First-principles data

## trigonal Al₂BPAs₂ (space group P3m1, No. 156), point defect Zn_Al (next to 3 As and 1 P), site fraction 1/8
PBEsol results
remark: doubtful
substitutional energy: 0.71 eV

## Rh3InPbS2 (space group R-3m), neutral Rh-on-S antisite, 28-atom cell, from the pure elements
AM05 results
remark: doubtful: it includes the strain energy of another functional's geometry
energy of formation: 2.93 eV

## monoclinic CdK₂Cl₄ (space group C2/m, No. 12), point defect Se_Cl (next to 2 Cd), site fraction 1/16
r2SCAN results
unit cell dimension a: 12.81 Å
unit cell dimension b: 4.049 Å
c: 8.341 Å
average distance from the impurity site to the 2 nearest atoms: 2.707 Å
atomic volume change ΔΩ/Ω_0: 0.815 %

## monoclinic RuTaTi₄ (space group C2/m, No. 12), (010)-oriented surface, 4.5 Å thick layer
PBEsol results
DOS within ~0.2 eV of E_F: 1.581 states/eV per atom

## trigonal MnRbO₆I (space group P312, No. 149), neutral point defect Hᵢ, 27-atom cell, μ_i = μ_i(pure element)
HSE06 results
remark: doubtful: it includes the strain energy of another functional's geometry
energy of formation: 0.07 eV

## orthorhombic Ni₄ZrSc₂Si₄ (space group Immm, No. 71)
r²SCAN+rVV10 results
DOS within ~0.4 eV of E_F: 0.480 states/eV per atom

## orthorhombic ZnAg₂Ca₃ (space group Cmmm, No. 65)
r2SCAN results
DOS within ~0.4 eV of E_F: 0.682 states/eV per atom

## La3Pt2NiSn3 (space group P-62m), (10-10) surface, 13.1 Å film
r2SCAN results
electron work function: 2.76 eV

## Hf2As (space group P-62m)
PET-OMAD-S (machine-learned potential) results
remark: without LO-TO splitting
top zone-centre optical mode: 277 1/cm

## MgGa2SeSTe2 (space group P1)
TASK results
remark: doubtful
m_h* (harmonic average over directions): 0.903 m₀

## monoclinic Co₂Ir₃Ru₂ (space group C2/m, No. 12)
PBEsol+DMFT results
largest paramagnetic-state d-shell local moment at long times: 0.550 Bohr magnetons
largest instantaneous d-electron local moment: 1.604 Bohr magnetons
quasiparticle mass renormalization: 1.483

## Hf4NbMoN6 (space group Amm2)
HSE06 results
DOS within ~0.4 eV of E_F: 0.201 states/eV per atom

## triclinic VTiMnSe₄ (space group P1, No. 1)
SCAN+rVV10 results
largest atomic spin magnetic moment: 4.306 Bohr magnetons

## tetragonal In₄Ag (space group I4/m, No. 87)
PBEsol results
atomic volume: 23.3 Å³/atom

## monoclinic Al₅P₄As (space group Cm, No. 8), (010)-oriented surface, 3.9 Å thick layer
HSE06 results
electron affinity (EA): 3.51 eV

## BaLaS2F (space group P4/nmm), (100) surface, 6.3 Å film
r2SCAN results
surface energy: 0.82 J m⁻²